First-principles data

r2SCAN ΔSCF gives an oxygen monovacancy in rutile GeO₂ (charge 0, atom: O with 3 Ge at 1.81 to 1.89 Å, 3.9 Å from the defect) (remark: such values missed their lab check) a core-level O 1s binding-energy shift (relative to the perfect crystal) of 0.42 eV, an initial-state part of the O 1s shift (relative to the perfect crystal) of 0.32 eV and a final-state (screening) part of the O 1s shift (relative to the perfect crystal) of 0.10 eV.
HSE06 ΔSCF on r2SCAN geometries gives the O atom (of those within 4 Å) whose 1s level changes most at an O vacancy holding two H (charge 0) in low-density a-InGaZnO₄ model with ρ = 5.24 g·cm⁻³ (remark: not checked against measurements; a learned potential made the glass; some sites include a lasting rearrangement of the glass) a core-level O 1s binding-energy shift (relative to its element's mean in the defect-free film, mean over 8 sites) of 0.07 eV, a core-level O 1s binding-energy shift (relative to its element's mean in the defect-free film, lowest of 8 sites) of -0.93 eV, a core-level O 1s binding-energy shift (relative to its element's mean in the defect-free film, highest of 8 sites) of 0.85 eV and a scatter (1σ) of the core-level O 1s binding-energy shift (over 8 sites) of 0.55 eV.
r2SCAN ΔSCF predicts that an O atom (of a hydroxyl; neighbours In at 2.15 Å (which has 6 O), In at 2.24 Å (6 O), In at 2.39 Å (5 O); H at 0.981 Å; 0.98 Å from the defect) at interstitial H (charge +1; as a hydroxyl; nearest metals Ga at 2.6 Å, In at 2.6 Å, Ga at 2.7 Å, In at 2.8 Å and In at 3.0 Å) in amorphous In-Ga-Zn oxide (In:Ga:Zn = 2:3:1) (remark: a learned potential made the glass; without the cell's charged background, about 0.2 eV higher per unit of positive charge) has a core-level O 1s binding-energy shift (relative to its element's mean in the defect-free film) of 1.42 eV.
PBEsol ΔSCF on HSE06 geometries gives an O atom (bonded to 2 Si at 1.62 Å with an angle of 160°; 4.9 Å from the defect's centre; 5.3 Å into the amorphous SiO2 from the interface) at an O vacancy (charge 0; 3.3 Å into the amorphous SiO2 from the interface) in a stack of Hf₀.₅Zr₀.₅O₂ (orthorhombic, (100) orientation) on SiO₂ (amorphous) (remark: atoms' shifts narrowly missed their lab check; one small model of the interface; the alloy is an ordered stand-in) a core-level O 1s binding-energy shift (relative to the same atom without the defect) of -0.02 eV, an initial-state part of the O 1s shift (relative to the same atom without the defect) of 0.02 eV and a final-state (screening) part of the O 1s shift (relative to the same atom without the defect) of -0.04 eV.